First-principles data

oxygen interstitial near the heterointerface of an amorphous SiO2 film on amorphous InGaZnO4, 2.9 Å into the amorphous InGaZnO4 from interface 2, bonded to 2 O + 1 Zn at charge +2, bonded to 1 In + 1 Si + 2 Zn at charge -2
functional: DFT-HSE06
remark: one site in one model; the glass itself may hold the carrier; its depth differs with its charge; this method missed its lab check
+2/+1 CTL referenced to the VBM of amorphous InGaZnO4: 0.74 eV
(+2/+1) charge transition level below the CBM of amorphous InGaZnO4: 1.89 eV
+2/+1 CTL referenced to the VBM of amorphous SiO2: 1.91 eV
(+2/+1) charge transition level below the CBM of amorphous SiO2: 5.57 eV

an O vacancy with added H and F near the interface of amorphous Al2O3 on amorphous InGaZnO4, 0.7 Å into the amorphous InGaZnO4 from interface 2
functional: HISS
remark: one site in one model; a metastable level in HSE06; the same calculation in HSE06 missed its lab check
+1/0 CTL referenced to the VBM of amorphous InGaZnO4: 1.69 eV